1. NaScHfO4 in Pmc2_1, #26: r²SCAN density 6.11 g/cm3, energy relative to the most stable decomposition products 10 meV per atom, E_coh 6.66 eV atom⁻¹
2. (10-10) TlNi3S3 surface in P6_3/m, #176, no spin: r²SCAN workfunction 4.07 eV
3. Zn2Sn2As3N in C2, #5: r²SCAN rigidity modulus 40 GPa, Young's modulus 101 GPa
4. LiSnF5 in C2/c, #15: r²SCAN rigidity modulus 11 GPa, Young's modulus 28 GPa